Computed values

According to PET-MAD-S 1.6 (machine-learned potential), an arsenic-for-antimony substitution (As_Sb) in A15 V3Sb (1 in 8) has a substitution energy E_sub of -0.93 eV.
According to DFT (PBEsol), the (010) surface of Li2PbO3 [C2/c] (13.9 Å film) has a theoretical E_g (direct) of 1.211 eV.
At the DFT (r2SCAN) level, Co2FeNi [Pmm2] shows a theoretical bandgap energy of 0.00 eV.
At the PET-MAD-S 1.6 (machine-learned potential) level, a (10-11)-oriented surface of Ru-Ni compound Ru5Ni2 [R-3m] (11.4 Å film) shows an E_surf of 2.74 J/m^2.